Computed values

Interstitial Mg in rutile SnO2 in P42/mnm (charge +2, no free-carrier scattering, averaged over directions) was studied in PBEsol (partly with r2SCAN force constants) + T-matrix and Boltzmann transport (remark: the same calculation in r2SCAN missed its lab check on dopants that give free carriers; the defect's scattering is probably a little low), where its defect density threshold for 10% suppression of κph at T = 300 K equals 2.1e+19 cm^-3 and its defect density threshold for 50% suppression of κph at T = 300 K equals 3e+20 cm^-3.
Within PBEsol (partly with r2SCAN force constants) + T-matrix and Boltzmann transport, interstitial Na in bixbyite In2O3 in Ia-3 (charge +1, no free-carrier scattering) (remark: the same calculation in r2SCAN missed its lab check on dopants that give free carriers; the defect's scattering is probably a little low) is found to have a defect density threshold for 10% suppression of κph at T = 300 K of 1.2e+20 cm^-3.
A Cr atom occupying a B lattice site in zinc-blende BP (-1 charge state, excluding phonon scattering by free carriers) was studied in PBEsol (partly with r2SCAN force constants) + T-matrix and Boltzmann transport (remark: the same calculation in r2SCAN missed its lab check on dopants that give free carriers; from a small supercell, whose images affect the defect strongly), where its defect density threshold for 10% suppression of κph at T = 300 K equals 1.4e+18 cm^-3 and its defect density threshold for 50% suppression of κph at T = 300 K equals 3.2e+19 cm^-3.
A Pb atom occupying a Zn lattice site in ZnInGaO4 in R3m, no. 160 (ordered approximant, +2 charged defect, excl. free-carrier scattering, directional avg.) was studied in HSE06 (partly with r2SCAN force constants) + T-matrix and Boltzmann transport (remark: the same calculation in r2SCAN missed its lab check on dopants that give free carriers; the defect's scattering is probably a little low; the real, disordered material conducts heat much less well), where its defect density threshold for 10% suppression of κph at T = 300 K equals 1.5e+19 cm^-3 and its defect density threshold for 50% suppression of κph at T = 300 K equals 3.6e+20 cm^-3.
F in an interstitial position in zinc-blende GaAs in F-43m, no. 216 (+1 charge state, excluding phonon scattering by free carriers) was studied in r2SCAN + T-matrix and Boltzmann transport (remark: this method missed its lab check on dopants that give free carriers; the defect's scattering is probably a little low; rough, as an atom is too loosely held to be harmonic; its structure depends on the supercell's size), where its defect density threshold for 10% suppression of κph at T = 300 K equals 9.3e+18 cm^-3 and its defect density threshold for 50% suppression of κph at T = 300 K equals 1.4e+20 cm^-3.
Si in an interstitial position in α-Al2O3 in R-3c, no. 167 (direction-averaged, defect charge +2, carrier-phonon scattering not included) was studied in r2SCAN + T-matrix and Boltzmann transport (remark: this method missed its lab check on dopants that give free carriers; the defect's scattering is probably a little low), where its defect density threshold for 10% suppression of κph at T = 300 K equals 1.5e+19 cm^-3 and its defect density threshold for 50% suppression of κph at T = 300 K equals 2.4e+20 cm^-3.
Within PBEsol (partly with r2SCAN force constants) + T-matrix and Boltzmann transport, a La atom occupying a C lattice site in 4H-SiC in P6_3mc, no. 186 (4H, h-site C, charge +2, 1 unpaired electron, La off-site, no free-carrier scattering, direction-averaged) (remark: the same calculation in r2SCAN missed its lab check on dopants that give free carriers; the defect's scattering is probably a little low; leaves out scattering by the defect's spin or reorientation; from a small supercell, whose images affect the defect strongly; sensitive to a small gap between the defect's levels) is found to have a defect density threshold for 10% suppression of κph at T = 300 K of 9.9e+17 cm^-3 and a defect density threshold for 50% suppression of κph at T = 300 K of 1.8e+19 cm^-3.
Within r2SCAN + T-matrix and Boltzmann transport, a K atom occupying a Si lattice site in beta-Si3N4 in P6_3/m, no. 176 (q = -3, K relaxed off-site to a vacancy–interstitial-like geometry, no electron–phonon scattering, isotropic average) (remark: this method missed its lab check on dopants that give free carriers; the defect's scattering is probably a little low; this method makes the pure crystal's conductivity far too high; a defect's relative effect may be much too large; rough, as a distortion around the defect is nearly unstable) is found to have a defect density threshold for 10% suppression of κph at T = 300 K of 3.9e+18 cm^-3 and a defect density threshold for 50% suppression of κph at T = 300 K of 5e+19 cm^-3.
C on Be's site in wurtzite BeO in P63mc (charge -2, C relaxed off the site, like an interstitial beside a vacancy, no free-carrier scattering, averaged over directions) was studied in r2SCAN + T-matrix and Boltzmann transport (remark: this method missed its lab check on dopants that give free carriers; the defect's scattering is probably a little low), where its defect density threshold for 10% suppression of κph at T = 300 K equals 4.1e+18 cm^-3 and its defect density threshold for 50% suppression of κph at T = 300 K equals 4.5e+19 cm^-3.
Within PBEsol (partly with r2SCAN force constants) + T-matrix and Boltzmann transport, a Rh atom occupying a Ga lattice site in beta-Ga2O3 (octahedral Ga position, charge q = 0, isotropic average) (remark: the same calculation in r2SCAN missed its lab check) is found to have a defect density threshold for 10% suppression of κph at T = 300 K of 3.1e+20 cm^-3.
Within HSE06 (partly with r2SCAN force constants) + T-matrix and Boltzmann transport, B in an interstitial position in ZB InAs (+1 charge state, excluding phonon scattering by free carriers) (remark: the same calculation in r2SCAN missed its lab check on dopants that give free carriers; the defect's scattering is probably a little low; from a small supercell, whose images affect the defect strongly) is found to have a defect density threshold for 10% suppression of κph at T = 300 K of 2.4e+18 cm^-3 and a defect density threshold for 50% suppression of κph at T = 300 K of 6.1e+19 cm^-3.
Within HSE06 (partly with r2SCAN force constants) + T-matrix and Boltzmann transport, a Cr atom occupying an Al lattice site in wurtzite AlN (defects with charge -1 and 4 unpaired electrons, no phonon scattering by free carriers, mean over crystal directions) (remark: the same calculation in r2SCAN missed its lab check on dopants that give free carriers; the defect's scattering is probably a little low; leaves out scattering by the defect's spin or reorientation) is found to have a defect density threshold for 10% suppression of κph at T = 300 K of 3.4e+18 cm^-3 and a defect density threshold for 50% suppression of κph at T = 300 K of 6.1e+19 cm^-3.